a-InGaZnO (In:Ga:Zn = 3:2:1), O atom (neighbours Ga at 1.84 Å (which has 4 O), Zn at 2.14 Å (6 O), In at 2.27 Å (5 O), In at 2.31 Å (6 O); 3.29 Å from the defect) at an O vacancy (charge +2; the missing O was bonded to 2 In, 1 Ga and 1 Zn; nearest metals Zn at 2.5 Å, In at 2.8 Å, Ga at 2.8 Å, In at 3.3 Å and In at 3.5 Å), 1 eV broadening applied, energy calibrant: measured ZnO peak / r2SCAN with a full core hole (remark: not checked against measurements; a learned potential made the glass; includes a lasting rearrangement of the glass) / O K-edge XANES peak height (absolute cross section, peak 1 of 3): 1.20 Mb / O K-edge XAS peak cross-section (peak 2 of 3): 0.59 Mb / O K-edge absorption cross section at the 3rd of 3 peaks: 0.75 Mb